[r2SCAN] MnCo₃ in P6₃/mmc: energy of formation = 0.05 eV per atom
[MS-PBEl] CrMoB₄ in P6/mmm (remark: doubtful): energy of formation = -0.29 eV per atom
[LAK] TiTaRu2Al4 in P4mm (remark: doubtful: it includes the strain energy of another functional's geometry): energy of formation = -0.39 eV per atom
[r2SCAN] Zr5Ni2Pt in P-4m2: energy of formation = -0.32 eV per atom
[r2SCAN] TaAs2 in C2/m: energy of formation = -0.54 eV per atom
[SevenNet-l3i5 (machine-learned potential)] Ca₅Pt₂Sn in I4/mcm: energy of formation = -0.84 eV per atom
[SOGGA] ScTiCu₄ in P4/mmm: energy of formation = -0.17 eV per atom
[SevenNet-0+D3(BJ) (machine-learned potential)] LuHBrI in P3m1: energy of formation = -1.57 eV per atom